Calculations on the Si_Cu-O_i pair in copper (Cu) in Fm-3m (108-site supercell, 3.28 Å apart, sharing 3 host neighbours, O beside 6 Cu) with RPBE on rescaled r2SCAN geometries (remark: not checked against measurements) yield an E_b (positive if bound) of -0.056 eV.